First-principles data

[GGA-PBEsol] orthorhombic MgS3Sn in Pnma: transverse elastic wave velocity in the polycrystal = 2.130 km/s, ΘD (elastic) = 262.7 K
[SevenNet-0 (machine-learned potential)] trigonal FeO6OsSr in P312: transverse elastic wave velocity in the polycrystal = 2.186 km/s, ΘD (elastic) = 302.3 K